Simulation summary

* AlAsO4 in C2: r2SCAN meta-GGA energy relative to the C2221 order 180.8 meV/atom
* LaRuIrAsP in C222: HSE06 hybrid DFT (remark: doubtful: it includes the strain energy of another functional's geometry) energy relative to the C2221 order 6.977 meV/atom
* PbSi2Ge3 in F222: r2SCAN meta-GGA energy relative to the C2221 order 21.17 meV/atom
* Ga2AlN3 in F222: PBEsol+D3(BJ) (remark: doubtful: it includes the strain energy of another functional's geometry) energy relative to the C2221 order 2.873 meV/atom